Calculations on the (11-20) surface of trigonal Mo2 Se3 Te1 [P3m1] with r2SCAN+D4 yield a γ_surf of 1.62 J m-2. With r2SCAN+U, we obtain for the (010) surface of CaNiSi2O6 [C2/c] a γ_surf of 1.08 J m-2.